Calculated properties

Task: estimate the MACE-MPA-0 (machine-learned potential) result for HfSnPt₂S₈ in C2/m, No. 12 (remark: doubtful: it includes the strain energy of another functional's geometry).
Answer: HfPtS₄–SnPtS₄ mixing energy (P2/m endmembers as reference) 10.81 meV/atom